Simulation summary

LAK on r2SCAN geometries gives a Zn atom (bonded to 4 O and 1 H; to 5 O without the defect; 2.08 Å from the defect) at an O vacancy holding one H (charge -1; as H on metal; the missing O was bonded to 2 In, 1 Ga and 1 Zn; nearest metals Zn at 2.1 Å, Ga at 2.2 Å, In at 2.6 Å, Ga at 3.2 Å and In at 3.2 Å) in low-density amorphous InGaZnO4 (4.75 g/cm³) (remark: such values missed their lab check; a learned potential made the glass; it may ionize in a larger cell; metals trap two of the electrons, and in HSE06 such forms are almost never as stable as charge +1; includes a lasting rearrangement of the glass) a ⁶⁷Zn C_Q of 17.9 MHz.